tetragonal Ti<sub>3</sub>Ag<sub>4</sub> (space group I4/mmm)
functional: PBEsol
electronic DOS in a window of about ±0.4 eV centered on the Fermi energy: 0.661 states/eV per atom
spin polarisation near the Fermi level: 7.29 %
largest single-site spin moment (m<sub>max</sub>): 0.477 μB

tetragonal NbRh (space group P4/mmm), point defect Li<sub>Nb</sub>, substitution level 1/16
functional: HSE12
electronic DOS in a window of about ±0.4 eV centered on the Fermi energy: 0.588 states/eV per atom

HfZr3Co4 (space group Pmmm), neutral Hf vacancy, 32-atom cell
functional: N12
electronic DOS in a window of about ±0.4 eV centered on the Fermi energy: 0.961 states/eV per atom

tetragonal La<sub>2</sub>Rh<sub>4</sub>InSn<sub>3</sub> (space group P-4m2)
functional: MS-B86bl
electronic DOS in a window of about ±0.4 eV centered on the Fermi energy: 0.661 states/eV per atom

SrHg3 (space group P63/mmc), Na substituting for Sr, 1 in 6
functional: r2SCAN
electronic DOS in a window of about ±0.4 eV centered on the Fermi energy: 0.477 states/eV per atom

monoclinic TaNb<sub>4</sub>Ga<sub>3</sub> (space group C2/c)
functional: HSE06
electronic DOS in a window of about ±0.4 eV centered on the Fermi energy: 0.468 states/eV per atom

orthorhombic Pt<sub>7</sub>Ag<sub>5</sub> (space group Pmm2)
functional: PBEsol
electronic DOS in a window of about ±0.4 eV centered on the Fermi energy: 0.758 states/eV per atom

Pd5Au2Ag (space group Pbam)
functional: HSE06
electronic DOS in a window of about ±0.4 eV centered on the Fermi energy: 0.575 states/eV per atom